Relaxed structures from a DFT study of Si3H8 adsorbed on Si-terminated IrSi(011) (axes b < a < c) precovered with 7.6 Si per nm²

They can include metastable forms and reference structures, such as a clean host or a free molecule. Learned potentials proposed many of the starting structures, and made any amorphous part.

A slab (H8Ir48Si63), relaxed in rev-vdW-DF2 with the first 48 atoms held:
119
Lattice="13.176 0 0 -5.5698 11.9409 0 0 0 27.5" pbc="T T F"
Si 6.923 2.416 6
Si -0.296 2.818 6
Si 2.237 5.401 6
Si 8.194 5.803 6
Si -2.449 8.386 6
Si 3.507 8.788 6
Si 6.04 11.371 6
Si -1.179 11.774 6
Ir 0.398 0.6 6.788
Ir 4.62 2.107 6.788
Ir 8.888 3.585 6.788
Ir -0.066 5.092 6.788
Ir 4.201 6.571 6.788
Ir 8.423 8.078 6.788
Ir -0.485 9.556 6.788
Ir 3.737 11.063 6.788
Ir 6.696 0.194 7.05
Ir 10.963 1.672 7.05
Ir 2.009 3.179 7.05
Ir 6.277 4.657 7.05
Ir -2.677 6.164 7.05
Ir 1.59 7.643 7.05
Ir 5.812 9.15 7.05
Ir -3.096 10.628 7.05
Si 2.703 0.961 7.837
Si 8.66 1.364 7.837
Si 11.193 3.947 7.837
Si 3.973 4.349 7.837
Si 6.506 6.932 7.837
Si -0.713 7.334 7.837
Si 1.82 9.917 7.837
Si 7.777 10.319 7.837
Si 12.434 0.724 8.916
Si 5.215 1.126 8.916
Si 7.747 3.709 8.916
Si 0.528 4.111 8.916
Si 3.061 6.694 8.916
Si 9.018 7.096 8.916
Si -1.625 9.68 8.916
Si 4.331 10.082 8.916
Ir 10.131 0.415 9.704
Ir 1.222 1.894 9.704
Ir 5.444 3.401 9.704
Ir 9.712 4.879 9.704
Ir 0.758 6.386 9.704
Ir 5.025 7.864 9.704
Ir -3.929 9.371 9.704
Ir 0.339 10.849 9.704
Ir 7.534 1.52 9.951
Ir -1.38 2.981 10.025
Ir 2.846 4.501 9.958
Ir 7.107 5.965 10.029
Ir -1.84 7.485 9.952
Ir 2.422 8.951 10.029
Ir 6.651 10.474 9.953
Ir -2.263 11.939 10.024
Si 3.518 2.296 10.732
Si 9.516 2.64 10.726
Si -1.164 5.281 10.722
Si 4.827 5.624 10.73
Si 7.326 8.266 10.722
Si 0.141 8.61 10.729
Si 2.639 11.252 10.722
Si -4.546 11.601 10.723
Si 0.06 1.998 11.811
Si 6.022 2.491 11.832
Si 8.541 4.975 11.809
Si 1.34 5.472 11.833
Si 3.856 7.96 11.81
Si -3.346 8.444 11.824
Si -0.822 10.948 11.806
Si 5.143 11.443 11.83
Ir 6.742 0.229 12.527
Ir -2.636 6.196 12.538
Ir 5.857 9.181 12.529
Ir 2.05 3.214 12.568
Ir 8.306 2.728 12.821
Ir 3.622 5.714 12.829
Ir -1.06 8.701 12.826
Ir -3.097 10.648 12.835
Ir 7.429 11.685 12.824
Ir 4.085 1.215 12.871
Ir 10.964 1.701 12.875
Ir -0.606 4.204 12.866
Ir 6.275 4.684 12.892
Ir 7.886 7.182 12.869
Ir 1.592 7.67 12.886
Ir 3.202 10.168 12.865
Si 1.78 0.982 13.602
Si 10.259 3.982 13.592
Si 5.575 6.975 13.597
Si 0.892 9.961 13.604
Si 9.089 0.453 13.727
Si 4.4 3.437 13.742
Si -0.286 6.426 13.734
Si 8.208 9.411 13.721
Si 5.409 0.136 14.628
Si 0.684 3.15 14.643
Si 9.195 6.113 14.636
Si 4.528 9.115 14.632
Si 12.206 1.011 14.811
Si 7.502 3.967 14.829
Si 2.814 6.961 14.829
Si -1.903 9.955 14.806
Si 7.426 1.435 14.977
Si 2.735 4.422 14.992
Si -1.96 7.411 14.969
Si 6.556 10.417 14.975
H 1.975 0.144 15.836
H 4.373 2.299 17.235
H 8.779 8.893 17.246
Si 2.073 0.055 17.346
H 5.211 0.123 17.94
H 0.91 0.847 17.866
Si 4.069 1.081 18.047
Si -3.61 9.786 18.149
H -2.233 9.228 18.304
H 3.922 1.482 19.48
H -4.266 9.805 19.494

A slab (H8Ir48Si63), relaxed in rev-vdW-DF2 with the first 48 atoms held:
119
Lattice="13.176 0 0 -5.5698 11.9409 0 0 0 27.5" pbc="T T F"
Si 6.923 2.416 6
Si -0.296 2.818 6
Si 2.237 5.401 6
Si 8.194 5.803 6
Si -2.449 8.386 6
Si 3.507 8.788 6
Si 6.04 11.371 6
Si -1.179 11.774 6
Ir 0.398 0.6 6.788
Ir 4.62 2.107 6.788
Ir 8.888 3.585 6.788
Ir -0.066 5.092 6.788
Ir 4.201 6.571 6.788
Ir 8.423 8.078 6.788
Ir -0.485 9.556 6.788
Ir 3.737 11.063 6.788
Ir 6.696 0.194 7.05
Ir 10.963 1.672 7.05
Ir 2.009 3.179 7.05
Ir 6.277 4.657 7.05
Ir -2.677 6.164 7.05
Ir 1.59 7.643 7.05
Ir 5.812 9.15 7.05
Ir -3.096 10.628 7.05
Si 2.703 0.961 7.837
Si 8.66 1.364 7.837
Si 11.193 3.947 7.837
Si 3.973 4.349 7.837
Si 6.506 6.932 7.837
Si -0.713 7.334 7.837
Si 1.82 9.917 7.837
Si 7.777 10.319 7.837
Si 12.434 0.724 8.916
Si 5.215 1.126 8.916
Si 7.747 3.709 8.916
Si 0.528 4.111 8.916
Si 3.061 6.694 8.916
Si 9.018 7.096 8.916
Si -1.625 9.68 8.916
Si 4.331 10.082 8.916
Ir 10.131 0.415 9.704
Ir 1.222 1.894 9.704
Ir 5.444 3.401 9.704
Ir 9.712 4.879 9.704
Ir 0.758 6.386 9.704
Ir 5.025 7.864 9.704
Ir -3.929 9.371 9.704
Ir 0.339 10.849 9.704
Ir 6.65 10.473 9.949
Ir 7.532 1.517 9.953
Ir -1.382 2.98 10.029
Ir 2.847 4.5 9.952
Ir 7.108 5.965 10.028
Ir -1.84 7.487 9.952
Ir 2.422 8.952 10.024
Ir -2.264 11.935 10.028
Si 3.523 2.295 10.722
Si 9.513 2.639 10.729
Si -1.164 5.281 10.722
Si 4.827 5.625 10.728
Si 7.327 8.265 10.722
Si 0.139 8.613 10.725
Si 2.637 11.252 10.721
Si -4.545 11.594 10.728
Si 0.051 1.987 11.808
Si 6.026 2.486 11.831
Si 8.543 4.975 11.81
Si 1.341 5.462 11.825
Si 3.861 7.961 11.805
Si -3.347 8.457 11.832
Si -0.828 10.947 11.811
Si 5.14 11.442 11.828
Ir 6.739 0.227 12.543
Ir 2.052 3.209 12.535
Ir -2.632 6.195 12.534
Ir 5.859 9.183 12.526
Ir 8.309 2.728 12.829
Ir 3.629 5.715 12.831
Ir 1.585 7.663 12.847
Ir -1.063 8.699 12.83
Ir 7.423 11.683 12.825
Ir 4.083 1.211 12.866
Ir 10.96 1.694 12.886
Ir -0.604 4.193 12.865
Ir 6.277 4.681 12.883
Ir 7.888 7.181 12.869
Ir 3.198 10.165 12.86
Ir -3.098 10.652 12.886
Si 1.771 0.996 13.592
Si 10.262 3.986 13.595
Si 5.58 6.971 13.601
Si 0.893 9.949 13.597
Si 9.083 0.446 13.734
Si 4.402 3.433 13.736
Si -0.282 6.419 13.726
Si 8.201 9.406 13.733
Si 5.392 0.146 14.634
Si 0.702 3.119 14.632
Si 9.207 6.119 14.635
Si 4.512 9.099 14.617
Si 12.179 0.981 14.829
Si 7.494 3.973 14.831
Si 2.792 6.974 14.797
Si -1.866 9.955 14.828
Si 7.421 1.435 14.985
Si 2.72 4.423 14.957
Si -1.94 7.416 14.978
Si 6.533 10.39 14.976
H 5.139 5.897 16.352
H 0.799 8.628 16.37
H 2.801 9.896 16.887
Si 1.786 8.951 17.455
H 5.811 7.87 17.585
Si 5.034 6.595 17.677
H 1.963 5.821 18.036
Si 2.811 7.019 18.335
H 1.04 9.673 18.534
H 5.682 5.715 18.699
H 2.845 7.171 19.83

A slab (H8Ir48Si63), relaxed in rev-vdW-DF2 with the first 48 atoms held:
119
Lattice="13.176 0 0 -5.5698 11.9409 0 0 0 27.5" pbc="T T F"
Si 6.923 2.416 6
Si -0.296 2.818 6
Si 2.237 5.401 6
Si 8.194 5.803 6
Si -2.449 8.386 6
Si 3.507 8.788 6
Si 6.04 11.371 6
Si -1.179 11.774 6
Ir 0.398 0.6 6.788
Ir 4.62 2.107 6.788
Ir 8.888 3.585 6.788
Ir -0.066 5.092 6.788
Ir 4.201 6.571 6.788
Ir 8.423 8.078 6.788
Ir -0.485 9.556 6.788
Ir 3.737 11.063 6.788
Ir 6.696 0.194 7.05
Ir 10.963 1.672 7.05
Ir 2.009 3.179 7.05
Ir 6.277 4.657 7.05
Ir -2.677 6.164 7.05
Ir 1.59 7.643 7.05
Ir 5.812 9.15 7.05
Ir -3.096 10.628 7.05
Si 2.703 0.961 7.837
Si 8.66 1.364 7.837
Si 11.193 3.947 7.837
Si 3.973 4.349 7.837
Si 6.506 6.932 7.837
Si -0.713 7.334 7.837
Si 1.82 9.917 7.837
Si 7.777 10.319 7.837
Si 12.434 0.724 8.916
Si 5.215 1.126 8.916
Si 7.747 3.709 8.916
Si 0.528 4.111 8.916
Si 3.061 6.694 8.916
Si 9.018 7.096 8.916
Si -1.625 9.68 8.916
Si 4.331 10.082 8.916
Ir 10.131 0.415 9.704
Ir 1.222 1.894 9.704
Ir 5.444 3.401 9.704
Ir 9.712 4.879 9.704
Ir 0.758 6.386 9.704
Ir 5.025 7.864 9.704
Ir -3.929 9.371 9.704
Ir 0.339 10.849 9.704
Ir 7.534 1.518 9.953
Ir -1.38 2.983 10.024
Ir 2.847 4.505 9.951
Ir 7.109 5.966 10.025
Ir -1.841 7.486 9.959
Ir 2.421 8.951 10.029
Ir 6.65 10.47 9.952
Ir -2.265 11.937 10.029
Si 3.523 2.297 10.722
Si 9.514 2.645 10.723
Si -1.168 5.282 10.732
Si 4.829 5.625 10.726
Si 7.325 8.266 10.721
Si 0.141 8.609 10.73
Si 2.639 11.251 10.722
Si -4.545 11.595 10.729
Si 0.061 1.992 11.807
Si 6.026 2.487 11.83
Si 8.55 4.983 11.811
Si 1.335 5.476 11.832
Si 3.854 7.96 11.809
Si -3.346 8.457 11.833
Si -0.831 10.945 11.81
Si 5.144 11.429 11.824
Ir 6.74 0.225 12.528
Ir 2.055 3.215 12.526
Ir 5.853 9.181 12.538
Ir -2.637 6.199 12.568
Ir 10.962 1.691 12.836
Ir 8.312 2.73 12.824
Ir 3.619 5.713 12.821
Ir -1.065 8.7 12.829
Ir 7.43 11.686 12.827
Ir 4.086 1.212 12.865
Ir -0.601 4.2 12.871
Ir 6.277 4.686 12.875
Ir 7.883 7.189 12.866
Ir 1.589 7.669 12.893
Ir 3.2 10.167 12.868
Ir -3.095 10.655 12.887
Si 1.775 1.005 13.605
Si 10.269 3.967 13.603
Si 5.572 6.967 13.592
Si 0.888 9.96 13.597
Si 9.091 0.455 13.721
Si 4.402 3.438 13.727
Si -0.287 6.422 13.742
Si 8.203 9.411 13.734
Si 5.413 0.16 14.632
Si 0.722 3.121 14.628
Si 9.173 6.134 14.642
Si 4.508 9.098 14.635
Si 12.155 0.998 14.807
Si 7.519 3.996 14.811
Si 2.816 6.951 14.829
Si -1.872 9.946 14.829
Si 7.44 1.462 14.975
Si 2.739 4.42 14.977
Si -1.953 7.407 14.991
Si 6.529 10.395 14.969
H 10.472 3.137 15.832
H -0.317 5.301 17.237
Si 10.567 3.049 17.343
H 4.104 11.884 17.251
H 0.527 3.128 17.942
H 9.4 3.837 17.858
Si -0.618 4.081 18.048
Si 10.46 0.84 18.151
H 11.839 0.287 18.305
H 9.806 0.861 19.496
H -0.769 4.48 19.482

A slab (H8Ir48Si63), relaxed in rev-vdW-DF2 with the first 48 atoms held:
119
Lattice="13.176 0 0 -5.5698 11.9409 0 0 0 27.5" pbc="T T F"
Si 6.923 2.416 6
Si -0.296 2.818 6
Si 2.237 5.401 6
Si 8.194 5.803 6
Si -2.449 8.386 6
Si 3.507 8.788 6
Si 6.04 11.371 6
Si -1.179 11.774 6
Ir 0.398 0.6 6.788
Ir 4.62 2.107 6.788
Ir 8.888 3.585 6.788
Ir -0.066 5.092 6.788
Ir 4.201 6.571 6.788
Ir 8.423 8.078 6.788
Ir -0.485 9.556 6.788
Ir 3.737 11.063 6.788
Ir 6.696 0.194 7.05
Ir 10.963 1.672 7.05
Ir 2.009 3.179 7.05
Ir 6.277 4.657 7.05
Ir -2.677 6.164 7.05
Ir 1.59 7.643 7.05
Ir 5.812 9.15 7.05
Ir -3.096 10.628 7.05
Si 2.703 0.961 7.837
Si 8.66 1.364 7.837
Si 11.193 3.947 7.837
Si 3.973 4.349 7.837
Si 6.506 6.932 7.837
Si -0.713 7.334 7.837
Si 1.82 9.917 7.837
Si 7.777 10.319 7.837
Si 12.434 0.724 8.916
Si 5.215 1.126 8.916
Si 7.747 3.709 8.916
Si 0.528 4.111 8.916
Si 3.061 6.694 8.916
Si 9.018 7.096 8.916
Si -1.625 9.68 8.916
Si 4.331 10.082 8.916
Ir 10.131 0.415 9.704
Ir 1.222 1.894 9.704
Ir 5.444 3.401 9.704
Ir 9.712 4.879 9.704
Ir 0.758 6.386 9.704
Ir 5.025 7.864 9.704
Ir -3.929 9.371 9.704
Ir 0.339 10.849 9.704
Ir 7.533 1.515 9.95
Ir -1.382 2.98 10.028
Ir 2.847 4.503 9.951
Ir 7.108 5.967 10.024
Ir -1.839 7.489 9.95
Ir 2.422 8.95 10.027
Ir 6.649 10.472 9.954
Ir -2.266 11.935 10.029
Si 3.522 2.295 10.721
Si 9.512 2.639 10.73
Si -1.163 5.28 10.721
Si 4.826 5.628 10.725
Si 7.323 8.267 10.723
Si 0.142 8.608 10.727
Si 2.641 11.25 10.72
Si -4.547 11.594 10.73
Si 0.052 1.987 11.809
Si 6.028 2.474 11.825
Si 8.546 4.975 11.805
Si 1.339 5.471 11.831
Si 3.859 7.96 11.811
Si -3.352 8.457 11.829
Si -0.837 10.939 11.807
Si 5.143 11.439 11.831
Ir 6.735 0.22 12.527
Ir 2.053 3.208 12.528
Ir -2.632 6.197 12.522
Ir 5.853 9.181 12.547
Ir 8.315 2.729 12.834
Ir 6.271 4.675 12.846
Ir 3.622 5.712 12.827
Ir -1.067 8.697 12.823
Ir 7.425 11.684 12.831
Ir 4.082 1.204 12.863
Ir 10.961 1.694 12.88
Ir -0.603 4.194 12.865
Ir 7.883 7.181 12.859
Ir 1.589 7.665 12.887
Ir 3.197 10.166 12.862
Ir -3.101 10.649 12.889
Si 1.772 1.001 13.596
Si 10.267 3.987 13.606
Si 5.58 6.958 13.601
Si 0.887 9.95 13.591
Si 9.088 0.446 13.736
Si 4.404 3.431 13.725
Si -0.288 6.418 13.731
Si 8.198 9.401 13.736
Si 5.389 0.131 14.627
Si 0.718 3.133 14.631
Si 9.198 6.112 14.614
Si 4.502 9.104 14.633
Si 12.174 0.989 14.831
Si 7.484 3.997 14.801
Si 2.828 6.966 14.826
Si -1.882 9.932 14.831
Si 7.404 1.437 14.948
Si 2.746 4.428 14.973
Si -1.958 7.4 14.973
Si 6.534 10.389 14.985
H 6.096 6.223 16.201
H 9.979 3.239 16.301
H 5.463 4.196 17.411
Si 6.163 5.511 17.526
Si 9.499 3.262 17.725
H 9.19 6.43 17.861
H 8.608 2.083 17.952
Si 8.374 5.25 18.295
H 5.406 6.36 18.503
H 10.705 3.115 18.599
H 8.33 5.281 19.796

A slab (H8Ir48Si63), relaxed in rev-vdW-DF2 with the first 48 atoms held:
119
Lattice="13.176 0 0 -5.5698 11.9409 0 0 0 27.5" pbc="T T F"
Si 6.923 2.416 6
Si -0.296 2.818 6
Si 2.237 5.401 6
Si 8.194 5.803 6
Si -2.449 8.386 6
Si 3.507 8.788 6
Si 6.04 11.371 6
Si -1.179 11.774 6
Ir 0.398 0.6 6.788
Ir 4.62 2.107 6.788
Ir 8.888 3.585 6.788
Ir -0.066 5.092 6.788
Ir 4.201 6.571 6.788
Ir 8.423 8.078 6.788
Ir -0.485 9.556 6.788
Ir 3.737 11.063 6.788
Ir 6.696 0.194 7.05
Ir 10.963 1.672 7.05
Ir 2.009 3.179 7.05
Ir 6.277 4.657 7.05
Ir -2.677 6.164 7.05
Ir 1.59 7.643 7.05
Ir 5.812 9.15 7.05
Ir -3.096 10.628 7.05
Si 2.703 0.961 7.837
Si 8.66 1.364 7.837
Si 11.193 3.947 7.837
Si 3.973 4.349 7.837
Si 6.506 6.932 7.837
Si -0.713 7.334 7.837
Si 1.82 9.917 7.837
Si 7.777 10.319 7.837
Si 12.434 0.724 8.916
Si 5.215 1.126 8.916
Si 7.747 3.709 8.916
Si 0.528 4.111 8.916
Si 3.061 6.694 8.916
Si 9.018 7.096 8.916
Si -1.625 9.68 8.916
Si 4.331 10.082 8.916
Ir 10.131 0.415 9.704
Ir 1.222 1.894 9.704
Ir 5.444 3.401 9.704
Ir 9.712 4.879 9.704
Ir 0.758 6.386 9.704
Ir 5.025 7.864 9.704
Ir -3.929 9.371 9.704
Ir 0.339 10.849 9.704
Ir 7.532 1.515 9.959
Ir -1.382 2.98 10.029
Ir 2.847 4.5 9.952
Ir 7.108 5.966 10.029
Ir -1.839 7.489 9.953
Ir 2.423 8.954 10.024
Ir 6.65 10.475 9.952
Ir -2.264 11.936 10.025
Si 3.522 2.296 10.722
Si 9.514 2.638 10.73
Si -1.164 5.28 10.722
Si 4.828 5.624 10.729
Si 7.326 8.267 10.722
Si 0.141 8.616 10.722
Si 2.635 11.252 10.733
Si -4.543 11.595 10.726
Si 0.051 1.99 11.808
Si 6.027 2.486 11.833
Si 8.542 4.975 11.81
Si 1.34 5.458 11.824
Si 3.864 7.963 11.807
Si -3.347 8.457 11.83
Si -0.823 10.954 11.811
Si 5.138 11.446 11.832
Ir 2.05 3.21 12.539
Ir -2.633 6.195 12.528
Ir 5.858 9.185 12.527
Ir 6.736 0.229 12.569
Ir 8.308 2.729 12.829
Ir 3.626 5.715 12.826
Ir 1.589 7.662 12.835
Ir -1.061 8.699 12.823
Ir 7.422 11.683 12.82
Ir 4.081 1.219 12.866
Ir 10.962 1.699 12.893
Ir -0.603 4.196 12.868
Ir 6.278 4.685 12.887
Ir 7.889 7.183 12.865
Ir 3.202 10.17 12.872
Ir -3.096 10.656 12.874
Si 1.769 0.996 13.591
Si 10.261 3.99 13.597
Si 5.578 6.975 13.605
Si 0.896 9.937 13.603
Si 9.086 0.452 13.742
Si 4.4 3.44 13.734
Si -0.282 6.426 13.72
Si 8.205 9.409 13.726
Si 5.37 0.164 14.643
Si 0.704 3.128 14.636
Si 9.215 6.131 14.632
Si 4.524 9.091 14.628
Si 12.19 0.98 14.829
Si 7.502 3.975 14.829
Si 2.783 6.968 14.806
Si -1.854 9.966 14.81
Si 7.421 1.436 14.993
Si 2.726 4.424 14.969
Si -1.933 7.432 14.975
Si 6.543 10.39 14.977
H 1.077 9.085 15.837
H 0.289 5.88 17.23
H 3.471 11.235 17.247
Si 1.177 8.986 17.347
H 4.314 9.058 17.939
H 0.012 9.774 17.871
Si 1.068 6.772 18.14
Si 3.17 10.012 18.053
H 2.447 6.221 18.3
H 0.406 6.784 19.482
H 3.023 10.404 19.489
